Simulation summary

amorphous InGaZnO4 of low density (5.53 g/cm³), O atom (bonded to 2 Ga and 1 Zn; 2.49 Å from the defect) at an O vacancy (charge +2; the missing O was bonded to 2 Ga and 2 Zn; nearest metals Zn at 2.1 Å, Ga at 2.3 Å, Ga at 2.4 Å, Zn at 2.4 Å and Ga at 2.9 Å) / HSE06 on r2SCAN geometries (remark: such values missed their lab check; a learned potential made the glass) / ¹⁷O QCC (C_Q): 6.03 MHz